Calculated properties

CuCd2AlS4 in Pmn21 was studied in HSE06+D3, where its calculated band gap equals 2.51 eV.